First-principles data

We ran HSE06 on alpha-Li3N (-2% biaxial strain in the (0001) plane) and found that its theoretical smallest direct gap is 2.267 eV.
When Lu2Si2Se7 (C2/m) is calculated with HSE06, the theoretical smallest direct gap is 1.982 eV.
When MgCaC2N4 (R-3m, #166) is calculated with GGA-PBEsol, the theoretical smallest direct gap is 3.799 eV.
We ran rev-vdW-DF2 on Mo2O2ICl7 (P1, #1) (+1.5% biaxial strain in the (100) plane, other dimensions held) and found that its theoretical smallest direct gap is 0.620 eV.